Calculated properties

We ran r²SCAN on YAu2Zn9 (I41/amd) and found that its interband part of Im ε(ω) at a photon energy of 0.5 eV is 68, its interband part of Im ε(ω) at a photon energy of 0.75 eV is 64, its interband part of Im ε(ω) at a photon energy of 1 eV is 51, its interband part of Im ε(ω) at a photon energy of 1.25 eV is 45, its interband part of Im ε(ω) at a photon energy of 1.5 eV is 37 and its interband part of Im ε(ω) at a photon energy of 2 eV is 29.
We ran r²SCAN on Sc6SiS4 (Cmcm) and found that its interband part of Im ε(ω) at a photon energy of 3 eV is 5.4 and its interband part of Im ε(ω) at a photon energy of 5 eV is 5.9.